DFT results

crystal; symmetry; method; result
Ce2UTaN4; P2/m, #10; DFT-r2SCAN; uranium site moment 0.95 μ_B
TaPd9Zn2; P4/mmm, #123; DFT-r2SCAN; "bare conduction-electron plasma energy Ep 3.92 eV; lowest bare plasma energy over all polarisations 2.82 eV; opaque-surface solar absorptance α_sol 39 %; luminous transmittance T_lum for a 10 nm thin film 13 %; energy width ΔE of the hyperbolic window 0.00 eV; average interband dielectric loss factor ε″ over the 800–2500 nm band 35"